Simulation summary

crystal & case & method & remark & ⁶⁷Zn NMR quadrupolar coupling parameter C_Q [MHz] \\
\hline
amorphous In-Zn oxide (In:Zn = 1:3) & Zn atom (bonded to 4 O; 3.31 Å from the defect) at an O vacancy (charge +2; the missing O was bonded to 1 In and 4 Zn; nearest metals Zn at 2.0 Å, Zn at 2.1 Å, Zn at 2.3 Å, In at 2.4 Å and Zn at 3.0 Å) & LAK on r2SCAN geometries & such values missed their lab check; a learned potential made the glass; includes a lasting rearrangement of the glass & 14.0 \\
amorphous Ga-Zn-O with Ga:Zn = 1:2 & Zn atom (bonded to 4 O; 3.95 Å from the defect) at an O vacancy holding two H (charge 0; as two H on metals; the missing O was bonded to 1 Ga and 3 Zn; nearest metals Zn at 2.0 Å, Ga at 2.2 Å, Zn at 2.3 Å, Zn at 2.3 Å and Ga at 3.3 Å) & HSE06 on r2SCAN geometries & such values missed their lab check; a learned potential made the glass; the sign means little, as η is near 1 & -20.2 \\